compound & symmetry & method & result \\
\hline
CsK3RbF5 & Cm & r2SCAN & average distance between Rb and its 6 nearest neighbours 2.804 Å; average distance between K and its 6 nearest neighbours 2.708 Å \\
KRb3AuICl2 & Pm & r2SCAN & average distance between Rb and its 6 nearest neighbours 3.435 Å; average distance between K and its 6 nearest neighbours 3.360 Å \\
Rb2TlInO4 & P2/m & r2SCAN & average distance between Rb and its 6 nearest neighbours 2.846 Å \\
Cs2Rb2HFBr2 & P2/m & r2SCAN & average distance between Rb and its 6 nearest neighbours 3.292 Å; average distance between Cs and its 6 nearest neighbours 3.302 Å \\
Cs2Rb2AuI2Cl & P2/m & r2SCAN & average distance between Rb and its 6 nearest neighbours 3.650 Å; average distance between Cs and its 6 nearest neighbours 3.651 Å \\
Rb4Au2HCl & P2/m & HSE06 & average distance between Rb and its 6 nearest neighbours 3.392 Å \\
KRbLaBiSe4 & P2/m & r2SCAN & average distance between Rb and its 6 nearest neighbours 3.403 Å; average distance between K and its 6 nearest neighbours 3.418 Å \\
Rb4AuICl2 & P2/m & r2SCAN & average distance between Rb and its 6 nearest neighbours 3.455 Å \\
Cs2RbGaF6 & C2/m & PBEsol & average distance between Rb and its 6 nearest neighbours 2.653 Å; average distance between Cs and its 6 nearest neighbours 3.223 Å \\